compound	system	theory	remark	result
a shorted capacitor of wurtzite AlN (0001) between Pt(111) electrodes	8 cation planes thick, fcc Pt strained to fit the film, single domain, with 1/3 F added for each outermost cation at its top interface	TASK on r2SCAN+rVV10 geometries	not checked against measurements; an electrode reconstructed; an interface reacted	difference in electron barrier height averaged over both contacts (upward minus downward polarisation) -0.16 eV
amorphous phase of In-Ga-Zn-O with 3:1:1 cation stoichiometry	H atom (of a hydroxyl; nearest O at 1.004 and 1.55 Å; its O has Ga at 1.93 Å (which has 3 O), In at 2.27 Å (6 O), Zn at 2.28 Å (5 O)) at interstitial H (charge -1; as a hydroxyl; nearest metals Zn at 2.5 Å, In at 2.6 Å, In at 2.6 Å, Ga at 2.6 Å and In at 2.9 Å)	LAK on r2SCAN geometries	such values missed their lab check, which had only other elements; a learned potential made the glass; metals trap two of the electrons, and in HSE06 such forms are almost never as stable as charge +1; includes a lasting rearrangement of the glass	nuclear quadrupole coupling constant C_Q of ²H 0.175 MHz; quadrupolar asymmetry 0.04
cubic gallium monoarsenide	complex formed by Ga on the As site and Ga on the As site (Ga_{As}–Ga_{As}), charge 0, spin 1, about Cs symmetry, nucleus: Ga with 3 As at 2.44 to 2.52 Å and 1 Ga at 2.56 Å, 2.56 Å from the atom with the most spin, mean of 2 alike	HSE06	the ground state is unsure; the isotropic part lacks core polarization	Fermi contact term for ⁶⁹Ga 21.0 MHz; axial hyperfine coupling constant b of ⁶⁹Ga (with A∥ = a + 2b) 4.02 MHz
the gas-phase dissociative ionization e⁻ + Si(tBu)Cl3 → Si(tBu)Cl2 + Cl⁺ + 2 e⁻	-	CCSD(T)//ωB97X-D3(BJ)	not checked against measurements	thermochemical threshold at 0 K 17.70 eV
GaN(0001) with 75 % F coverage relative to top-layer Ga	ligand transfer F* + Hhfac → hfac* + HF, which hands hfac to a top Ga atom (originally bonded to 3 N and 3 F), cell area 1.40 nm²	r2SCAN+rVV10	this method missed its lab check on barriers; a higher saddle may lie on the way; the polar slab has an unscreened field	saddle-point energy relative to the separated reactants -1.65 eV
CH3CH2CH2CH2* on TiSi2(131) (C54 phase, Si/Ti termination, cell with a < b < c)	-	rev-vdW-DF2	-	smallest bond length between C of the adsorbate and Si of the surface 1.95 Å; smallest bond length between C of the adsorbate and Ti of the surface 2.55 Å; smallest bond length between H of the adsorbate and Ti of the surface 2.04 Å; maximum C–C bond distance in the adsorbate 1.54 Å
Al(100) surface carrying 3.1 adsorbed sulfur atoms per nm², with no termination before adsorption	reaction 1/2 S2(g) → S(surface), cell area 1.27 nm²	rev-vdW-DF2//r2SCAN+rVV10	r2SCAN+rVV10 missed its lab check; a rebuilt layer, which a real surface needn't reach	ΔE_r averaged over coverage from 0 to this value -2.63 eV; ΔE_r averaged over the coverage interval starting at 0.8 nm⁻² and ending at this coverage -2.68 eV
amorphous In-Zn oxide (In:Zn = 1:3)	O atom (bonded to 4 Zn; 3.39 Å from the defect) at an O vacancy (charge 0; the missing O was bonded to 4 Zn; nearest metals Zn at 1.6 Å, Zn at 1.8 Å, Zn at 1.9 Å, Zn at 2.1 Å and Zn at 3.5 Å)	r2SCAN	such values missed their lab check; a learned potential made the glass	¹⁷O quadrupole coupling C_Q (eQV_zz/h) -1.16 MHz; quadrupolar asymmetry 0.77
(001)Si/Si3N4 structure	N atom (bonded to 1 H at 1.02 Å and 2 Si at 1.77 to 1.79 Å; bonded to the added H; 0.4 Å into the Si from the interface) at interstitial H (charge +1; 0.4 Å into the amorphous Si3N4 from the interface) in a stack	r2SCAN ΔSCF on HSE06 geometries	atoms' shifts narrowly missed their lab check; one small model of the interface; a bond of the stack has broken; includes this model's interface dipole	N 1s core-electron binding energy shift (ΔCEBE), zeroed at the interior average of the amorphous Si3N4 film without the defect 0.74 eV
HfO2(001) (monoclinic, clean surface)	Si atom (in C4H13N2Si; bonded to H and 2 N, and to O of the surface) of reacted SiH(NMe2)3 (split into C4H13N2Si (on Hf and O) and C2H6N (on Hf)), areal coverage of 0.95 per square nanometer	r2SCAN ΔSCF on r2SCAN+rVV10 geometries	not checked against measurements; the surface is metastable, as it has a lower form; other products may be lower	core-level Si 2p3/2 binding-energy shift relative to Si bonded to H and 3 N in gaseous SiH(NMe2)3 0.58 eV; initial-state part of the Si 2p3/2 shift (relative to Si bonded to H and 3 N in gaseous SiH(NMe2)3) 1.61 eV; final-state (screening) part of the Si 2p3/2 shift (relative to Si bonded to H and 3 N in gaseous SiH(NMe2)3) -1.03 eV
reaction AlI3* → AlI2* + I* on Al-terminated θ-CuAl2(001) precovered with 2.2 acac per nm²	1.83 nm² cell, acac: acetylacetonate	harmonic transition-state theory on RPBE//rev-vdW-DF2	the layer rearranges into a higher form than its reference, and a lower one may exist; the layer has a lower arrangement that the search missed; the surface itself rearranges; may be too fast, as any rise to the separated fragments isn't counted; the reactant is unbound in this method, so this means little	log10 k_f(200 °C) in s⁻¹ 13.0; log10 k_f(300 °C) in s⁻¹ 13.1; log10 k_f(400 °C) in s⁻¹ 13.1
bare Pt(111)	Zn atom (bonded to 3 Pt of the surface) of the adsorbed product of the step ZnEt* → Zn* + Et* (earlier: ZnEt2 dissociates at its bond to Et), coverage 0.94 per nm²	r2SCAN ΔSCF on r2SCAN+rVV10 geometries	not checked against measurements; the program warned about the relaxation's electronic state; the product may have lower forms	work-function-corrected Zn 2p3/2 core-level shift relative to Zn bonded to 2 C in gaseous ZnEt2 (adsorbate-free surface Φ added) -1.77 eV; initial-state part of the Zn 2p3/2 shift (relative to Zn bonded to 2 C in gaseous ZnEt2, after adding the adsorbate-free surface's work function) 1.36 eV; final-state (screening) part of the Zn 2p3/2 shift (relative to Zn bonded to 2 C in gaseous ZnEt2, after adding the adsorbate-free surface's work function) -3.13 eV